DFT results

Within BEEF-vdW on rev-vdW-DF2 geometries, an ordered monolayer of the alkyne C12H5F17 (R-C≡CH → RCC* + ½ H2, R = 1H,1H,2H,2H-perfluorodecyl) on unmodified RuAl (110) surface (molecules packed at 2.66 per nm², 1 to a cell) (remark: not checked against measurements; r2SCAN+rVV10's magnetism here may be an artefact) is found to have a reaction energy per molecule relative to the uncoated surface and gas-phase molecules (negative = favorable) of -2.64 eV and a WF of the uncoated surface of 4.91 eV.
An ordered monolayer of the amine C6H7N (R-NH2 → RNH2*, R = phenyl) on clean Au(111) single-crystal surface (molecules packed at 4.58 per nm², 2 to a cell) was studied in r²SCAN+rVV10 on rev-vdW-DF2 geometries (remark: not checked against measurements; without the herringbone reconstruction; no molecule is bonded to the surface), where its reaction energy per molecule relative to the uncoated surface and gas-phase molecules (negative = favorable) equals -0.86 eV.
Within BEEF-vdW on rev-vdW-DF2 geometries, an ordered monolayer of the phosphonic acid C6H2F5O3P (R-PO(OH)2 → RPO3H* + H*, R = pentafluorophenyl, H* on a surface anion) on adsorbate-free monoclinic HfO2(-111) surface (molecules packed at 3.44 per nm², 3 to a cell) (remark: not checked against measurements) is found to have a reaction energy per molecule relative to the uncoated surface and gas-phase molecules (negative = favorable) of -2.92 eV.
An ordered monolayer of the sulfonic acid C4H10O3S (R-SO3H → RSO3* + H*, R = butyl, H* on a surface anion) on clean rutile TiO2(110) (molecules packed at 3.49 per nm², 2 to a cell) was studied in optB88-vdW on rev-vdW-DF2 geometries (remark: not checked against measurements; sensitive to the slab's thickness), where its reaction energy per molecule relative to the uncoated surface and gas-phase molecules (negative = favorable) equals -2.42 eV.
An ordered monolayer of the alkene C12H7F17 (Ge-H* + R-CH=CH2 → Ge-CH2CH2R*, R = 1H,1H,2H,2H-perfluorodecyl) on Ge(111) surface whose outermost atoms are each bonded to one terminal H (molecules packed at 2.41 per nm², 1 to a cell) was studied in rev-vdW-DF2 (remark: not checked against measurements), where its reaction energy per molecule relative to the uncoated surface and gas-phase molecules (negative = favorable) equals -1.85 eV and its area-normalised energy of reaction between the uncoated substrate and the vapour (negative when exothermic) equals -4.4 eV/nm².
Within BEEF-vdW on rev-vdW-DF2 geometries, an ordered monolayer of the phosphonic acid C11H25O4P (R-PO(OH)2 → RPO3H* + ½ H2, R = 11-hydroxyundecyl) on bare Ta(110) (5.21 molecules per nm², 2 per cell) (remark: not checked against measurements) is found to have a reaction energy per molecule relative to the uncoated surface and gas-phase molecules (negative = favorable) of -3.05 eV and a WF of the uncoated surface of 5.01 eV.
Within r²SCAN+rVV10 on rev-vdW-DF2 geometries, an ordered monolayer of the thiol C10H5F17S (R-SH → RS* + ½ H2, R = 1H,1H,2H,2H-perfluorodecyl) on bare Ni(111) (2.4 molecules per nm², 1 per cell) (remark: not checked against measurements) is found to have a reaction energy per molecule relative to the uncoated surface and gas-phase molecules (negative = favorable) of -2.66 eV and a WF of the uncoated surface of 5.01 eV.
Within rev-vdW-DF2, an ordered monolayer of the phosphonic acid C8H19O3P (R-PO(OH)2 → RPO3H* + H*, R = octyl, H* on a surface anion) on clean rutile GeO2(110) (molecules packed at 3.74 per nm², 2 to a cell) (remark: not checked against measurements; sensitive to the slab's thickness; a proton has passed between the heads, so the equation gives their average form) is found to have a reaction energy per molecule relative to the uncoated surface and gas-phase molecules (negative = favorable) of -3.08 eV and an area-normalised energy of reaction between the uncoated substrate and the vapour (negative when exothermic) of -11.5 eV/nm².
Within r²SCAN+rVV10 on rev-vdW-DF2 geometries, an ordered monolayer of the carboxylic acid C12H24O3 (R-COOH → RCOO* + H*, R = 11-hydroxyundecyl, H* on a surface anion) on bare AlN(10-10) (2.59 molecules per nm², 2 per cell) (remark: not checked against measurements) is found to have a reaction energy per molecule relative to the uncoated surface and gas-phase molecules (negative = favorable) of -5.70 eV.
An ordered monolayer of the phosphonic acid C6H7O3P (R-PO(OH)2 → RPO3H* + H*, R = phenyl, H* on a surface anion) on bare tetragonal SrTiO3(001), SrO-ended (4.95 molecules per nm², 3 per cell) was studied in r²SCAN+rVV10 on rev-vdW-DF2 geometries (remark: not checked against measurements), where its reaction energy per molecule relative to the uncoated surface and gas-phase molecules (negative = favorable) equals -3.21 eV.
An ordered monolayer of the carboxylic acid C9H18O2 (R-COOH → RCOO* + ½ H2, R = octyl) on clean Rh(111) single-crystal surface (molecules packed at 5.36 per nm², 1 to a cell) was studied in BEEF-vdW on rev-vdW-DF2 geometries (remark: not checked against measurements), where its reaction energy per molecule relative to the uncoated surface and gas-phase molecules (negative = favorable) equals -1.07 eV and its WF of the uncoated surface equals 5.36 eV.
Within BEEF-vdW on rev-vdW-DF2 geometries, an ordered monolayer of the phosphonic acid C6H7O3P (R-PO(OH)2 → RPO3H* + H*, R = phenyl, H* on a surface anion) on wurtzite ZnO, clean (10-10) surface (molecules packed at 3.98 per nm², 2 to a cell) (remark: not checked against measurements; protons moved, so the layer isn't quite the equation's product) is found to have a reaction energy per molecule relative to the uncoated surface and gas-phase molecules (negative = favorable) of -2.76 eV.
Within BEEF-vdW on rev-vdW-DF2 geometries, an ordered monolayer of the phosphonic acid C6H6F9O3P (R-PO(OH)2 → RPO3H* + H*, R = 1H,1H,2H,2H-perfluorohexyl, H* on a surface anion) on bare GaN(10-10) (2.43 molecules per nm², 2 per cell) (remark: not checked against measurements; protons moved, so the layer isn't quite the equation's product) is found to have a reaction energy per molecule relative to the uncoated surface and gas-phase molecules (negative = favorable) of -5.18 eV.
An ordered monolayer of the carboxylic acid C7H5F9O2 (R-COOH → RCOO* + ½ H2, R = 1H,1H,2H,2H-perfluorohexyl) on bare TiN(100) (3.2 molecules per nm², 2 per cell) was studied in optB88-vdW on rev-vdW-DF2 geometries (remark: not checked against measurements), where its reaction energy per molecule relative to the uncoated surface and gas-phase molecules (negative = favorable) equals -3.04 eV.
Within r²SCAN+rVV10 on rev-vdW-DF2 geometries, an ordered monolayer of the carboxylic acid C5H10O2 (R-COOH → RCOO* + ½ H2, R = butyl) on clean Ru(10-10) single-crystal surface (molecules packed at 4.36 per nm², 1 to a cell) (remark: not checked against measurements) is found to have a reaction energy per molecule relative to the uncoated surface and gas-phase molecules (negative = favorable) of -2.22 eV and a WF of the uncoated surface of 4.85 eV.